Computed values

Crystal & Symmetry & Case & Method & Remark & Result \\
\hline
zinc-blende GaP & - & O substitutional on P adjacent to a Si substitutional on Ga, charge -1, spin 1/2, about C1 symmetry, nucleus: Ga with 3 P at 2.42 to 2.57 Å and 1 Ga at 2.81 Å, 2.81 Å from the atom with the most spin & DD-PBE0 on HSE06 geometries & this charge is never the stable one & spin-up minus spin-down electron count in the atom's Voronoi cell 0.157 electrons \\
α-Al$_2$O$_3$ & R-3c & Mn substitutional on Al, charge +1, spin 3/2, about C3 symmetry, nucleus: Al with 6 O at 1.85 to 1.97 Å, 3.49 Å from the atom with the most spin, mean of 3 alike & DD-PBE0 on HSE06 geometries & the isotropic part lacks core polarization & isotropic component of the aluminum-27 hyperfine interaction 0.92 MHz; b(²⁷Al) = (A$_∥$ − A$_{iso}$)/2 0.51 MHz \\
reaction Ir(hfac)(CO)2* → Ir(hfac)(CO)* + CO* on Ir(111) precovered with 5.6 NH per nm² & - & 1.61 nm² cell, hfac: hexafluoroacetylacetonate & rev-vdW-DF2 & this method missed its lab check on clean surfaces' barriers; the layer rearranges into a lower form than its reference; the layer has a lower arrangement that the search missed; the barrier may be too high, as the path starts above the reactants' lowest state; counts from the reactant's rearranged layer; the top may be too high, as its layer is in a higher form than the reactant's; the search may have missed a lower arrangement of the layer & transition-state energy relative to the adsorbed reactant 0.80 eV \\
Ir_i in amorphous Zr$_2$Al$_2$O$_7$ & - & in charge state +3, E$_F$ = (E$_{VBM}$ + E$_{CBM}$)/2, averaged over the most favourable site per cell & HSE06 on r2SCAN geometries & not checked against measurements; a learned potential made the glass & solution energy referenced to the isolated Ir atom -3.07 eV \\
one H atom captured in an O vacancy in a-InGaMgO_x (In:Ga:Mg = 1:1:1) & - & average over sites & HSE06 (relaxed in HSE06) & a learned potential made the glass; not checked against measurements; leaves out levels buried in the valence band, so may be too shallow; some of its traps are shallow in r2SCAN, and may ionise in a larger cell & E$_{KS}$ − E$_{CBM}$ for the filled defect level, q = -1 -1.20 eV \\
amorphous SiO$_2$ surface with 4.1 fluorine atoms per square nanometer & - & etch step (*O)SiF3 + CH3F(g) → *OCH3 + SiF4(g) (CH3F breaking the last Si-O back bond; once the site has reacted with 2 HF), at the silicon atom originally bound to fluorine at 1.56, 1.57 and 1.57 Å and to oxygen at 1.60 Å, with the 1.60 Å bond being cleaved, 1.45 nm² slab model & rev-vdW-DF2//r2SCAN+rVV10 & not checked against measurements; one patch of a glass that a learned potential made; one site of one small amorphous model; the surface is metastable, as it has a lower form & pre-reaction adsorption energy (negative = favorable) -0.35 eV; reaction energy from separated reactants to separated products -0.13 eV; reaction energy from separated reactants to adsorbed products -0.03 eV; desorption energy E$_{des}$ of the volatile product -0.10 eV \\
CoCl_ad on the CoAl(110) facet terminated by both Al and Co in the presence of 14.3 preadsorbed aluminum atoms per nm² & - & surface cell area 0.91 nm² & RPBE//rev-vdW-DF2 & the same calculation in rev-vdW-DF2 missed its lab check on clean surfaces; the surface itself rearranges; an adsorbed state may be short-lived & E$_{form}$ (ref. Co(s), HCl(g), H$_2$(g)) -1.00 eV \\
a-In-Ga-O (cation ratio In:Ga = 1:1) & - & O atom (bonded to 3 In and 1 Ga; 2.85 Å from the defect) at an O vacancy with one H 3.2 Å away (charge -1; as H on metal; the missing O was bonded to 1 In and 2 Ga; the metals nearest to the vacant site are In at 1.7 Å, Ga at 1.7 Å, Ga at 2.2 Å, Ga at 2.6 Å and Ga at 3.5 Å) & LAK on r2SCAN geometries & such values missed their lab check; a learned potential made the glass; metals trap two of the electrons, and in HSE06 such forms are almost never as stable as charge +1; includes a lasting rearrangement of the glass & C_Q (e²qQ/h) of ¹⁷O -2.44 MHz \\